compound & case & theory & remark & result \\
\hline
the reaction Rh(cyclo[CCH2CH2CHCHCH2CH2CH])* → Rh* + cyclo[CCH2CH2CHCHCH2CH2CH]* on Rh(211) precovered with 15.0 O per nm² & 1.07 nm² cell & RPBE//rev-vdW-DF2 & the surface itself rearranges; the layer rearranges into a higher form than its reference, and a lower one may exist; the search may have missed a lower arrangement of the layer; a lower path may have been missed; only an estimate, as no saddle converged & E$_a$,rev (from separately adsorbed products) 1.20 eV \\
SiHCl$_3$* dissociation into SiHCl$_2$* and Cl* on the Si-terminated (112) surface of tetragonal MoSi$_2$ with 6.5 preadsorbed Br atoms per nm² & 1.24 nm² cell & RPBE//rev-vdW-DF2 & the surface itself rearranges; the layer rearranges into a higher form than its reference, and a lower one may exist; the layer has a lower arrangement that the search missed; the barrier may be too high, as the path starts above the reactants' lowest state; counts from the reactant's rearranged layer; the top may be too high, as its layer is in a higher form than the reactant's & E$_a$,rev (from separately adsorbed products) 1.90 eV \\
the reaction SiH2Cl2* → SiH2Cl* + Cl* on Si-terminated NiSi2(111) precovered with 15.6 Ni per nm² & 1.15 nm² cell & optB88-vdW//rev-vdW-DF2 & the same calculation in rev-vdW-DF2 missed its lab check on clean surfaces' barriers & E$_a$,rev (from separately adsorbed products) 0.33 eV; E$_{TS}$ − E(gas-phase reactant) -1.35 eV \\
SiH$_2$I$_2$(ads) → SiH$_2$I(ads) + I(ads) on Si-terminated IrSi(011), axes b < a < c, at an Cl precoverage of 8.9 nm⁻² & 1.57 nm² cell & rev-vdW-DF2 & this method missed its lab check on clean surfaces' barriers; DFT didn't follow the whole path & E$_a$,rev (from separately adsorbed products) 2.03 eV \\